Computed values

tetragonal Sc4CoNi3 (P4/mmm) | GGA-PBEsol | mean atomic volume 15 Å³ per atom
cubic La5Ru3Ga2 (I213), Sn-for-Ga substitution (Sn_{Ga}), 1/8 substitution | GGA-PBEsol | energy of substitution -0.2 eV
rhombohedral SrMoF6 (R-3), Sb-for-Mo substitution (Sb_{Mo}), 1/4 substitution | r²SCAN | electron spin polarization in an energy window around EF 86.90 % | total spin moment per cell 7 Bohr magnetons | maximum local spin moment 1.278 Bohr magnetons
tetragonal Si4CGe3 (P-4m2) | r²SCAN | DOS near EF (about ±0.4 eV) 0.063 states/eV per atom
B2 NiAl, Re-for-Ni substitution (Re_{Ni}), 1/16 substitution | GGA-PBEsol | energy of substitution 1.4 eV
orthorhombic AgAlS2(100) surface (Pna21), 9.9 Å thick film | HSE | calculated VBM–CBM gap 2.9 eV; vs measured: bulk AgAlS2 (chalcopyrite, I-42d): band gap 3.13 eV
orthorhombic Ag6InSb (Pmm2), neutral antisite Ag on the In sublattice (Ag_{In}), supercell size: 32 atoms | r²SCAN | mean outward relaxation of the nearest neighbours around the defect -0.025 Å | maximum change in position of a host atom 0.039 Å
CaGa4O7 (C2/c), C substituting for O (site 2 of 4), 7.14% C | PBEsol+SOC | total spin moment per cell 2 Bohr magnetons | maximum local spin moment 0.805 Bohr magnetons | largest magnitude of the atomic orbital moment μL 0.002 Bohr magnetons
ScRhZn4 (F-43m), neutral Rh vacancy, 24-atom cell | r2SCAN+D3(BJ)-ATM (remark: doubtful) | total spin moment per cell 1 Bohr magnetons
tetragonal YTiGe(100) surface (I4/mmm), 6.0 Å thick film | r²SCAN | γ_surf 1.7 J m⁻²
triclinic Cd8S4SeTe3 (P1), neutral Cd monovacancy (V_{Cd}) (site 8 of 8), supercell size: 32 atoms | HSE | calculated largest Eg near the Fermi energy 1.449 eV | calculated occupied-unoccupied gap 0.000 eV
tetragonal Zr4CoP (P4/mcc) | PBEsol+DMFT | long-time d-shell moment in the paramagnet (maximum over sites) 0.125 Bohr magnetons | largest instantaneous d-shell magnetic moment 1.451 Bohr magnetons
tetragonal Mg2Rh2Si (P4/mbm) | GGA-PBEsol | mean atomic volume 16 Å³ per atom
monoclinic AuSn3Sb(010) surface (P21/c), 8.9 Å thick film | HSEsol | DOS near EF (about ±0.2 eV) 0.339 states/eV per atom
cubic HfAgCuIn (F-43m) | GGA-PBEsol | mean atomic volume 17 Å³ per atom
tetragonal Fe6IrPtAl8 (I4/mmm) | MACE-MPA-0 (machine-learned potential) | S-wave velocity of the polycrystalline material 3.494 km/s | ΘD (elastic) 500.4 K
tetragonal Th3ZrN4I4 (I4mm) | rev-vdW-DF2 | me* 1.09 m_0
orthorhombic NaIO3 (Pnma), neutral O monovacancy (V_{O}) (site 2 of 2), 40 atoms per supercell, pure elements as reference | r2SCAN+D3(BJ) | formation energy 2.0 eV
tetragonal ZrAl2Si(100) surface (I4/mmm), 7.7 Å thick film | r2SCAN+rVV10 | work function φ 4.4 eV
Ti2Co3Al2 (R3m) | HSE | DOS near EF (about ±0.2 eV) 0.434 states/eV per atom | electron spin polarization in an energy window around EF 30.50 % | maximum local spin moment 2.071 Bohr magnetons
hexagonal Co(0001) surface (P6/mmm), 4.0 Å thick film | GGA-PBEsol | DOS near EF (about ±0.2 eV) 1.466 states/eV per atom | electron spin polarization in an energy window around EF -70.85 % | maximum local spin moment 1.825 Bohr magnetons | orbital magnetic moment of the most magnetic element 0.071 Bohr magnetons
cubic BaSi2 (P4332) | r2SCAN+rVV10 | calculated occupied-unoccupied gap 0.154 eV
USeO5 (P21/m), sheet, 2 layers | r2SCAN+D3(BJ) | E_vac − E_CBM 4.9 eV
rhombohedral InAl3As2Sb2 (R3m) | MACE-MPA-0+D3(BJ) (machine-learned potential) | frequency of the lowest Γ-point optical mode (negative values denote imaginary frequencies) 38.65 cm^-1
Rb2AuCl (R-3m) | r²SCAN | hole conductivity effective mass (directional harmonic mean) 2.795 m_0
Y6Si2CI6 (C2/m) | DFT-LDA | mixing enthalpy with respect to R-3m Y2CI2 and R-3m Y2SiI2 25.77 meV/atom
monoclinic IrSiTe(010) surface (P21/c), 6.3 Å thick film | HSEsol | calculated smallest valence-to-conduction band gap at the same k-point 0.592 eV
CaCdI4 (C2/m), sheet, 1 layer | r2SCAN+D3(BJ)+SOC | formation energy from the elements -1.4 eV/atom
monoclinic Hg3Mg6Se4S2Te3 (Cm) | HSE | me* 0.14 m_0
orthorhombic MgZnSnO4 (Imma) | SevenNet-0 (machine-learned potential) | VRH shear modulus G 48.80 GPa | Young's modulus E in the Hill approximation 130.6 GPa | Voigt-Reuss-Hill Poisson ratio ν_VRH 0.338 | longitudinal wave speed cL in a polycrystal 6.131 km/s | S-wave velocity of the polycrystalline material 3.033 km/s | ΘD (elastic) 440.5 K
RhCo8S8 (I4/mmm), P substituting for S (5-fold site), 1 in 16 | r²SCAN | DOS near EF (about ±0.4 eV) 0.473 states/eV per atom
tetragonal Sc2NiAg(110) surface (P4/mmm), 9.0 Å thick film | HSE | work function φ 3.3 eV